Calculated properties

formula  space group  system  method  remark  result
Si  Fd-3m  ordered alloy with Zn on 1 of 16 Si sites, Si15Zn (F-43m), uncharged cell, pure shear stress on (111) along [11-2], other stresses zero  PBEsol  not checked against measurements; earlier instabilities weren't tested  ideal shear strength (ISS) taken as the first peak in true stress 5.65 GPa; engineering shear strain γ at the ideal shear strength 28 %; change in ideal shear strength relative to the pure host -15.7 %
AlN  P6_3mc  ordered alloy with Sc on 1 of 2 Al sites, B4 (wurtzite) lattice, electrically neutral P3m1 cell of AlScN2, layered ordering with all-Sc (0001) planes, [-12-10] shear deformation on (10-10), all other stresses held at zero  PBEsol  not checked against measurements; earlier instabilities weren't tested  ideal shear strength (ISS) taken as the first peak in true stress 6.73 GPa; engineering shear strain γ at the ideal shear strength 14 %; change in ideal shear strength relative to the pure host -59.9 %
AsGa  F-43m  (111)[11-2] shear at a constant hydrostatic pressure of 4 GPa, other stress components relaxed, stress and strain relative to the hydrostatic state  RPBE  not checked against measurements  ideal shear strength (ISS) taken as the first peak in true stress 4.90 GPa; engineering shear strain γ at the ideal shear strength 28 %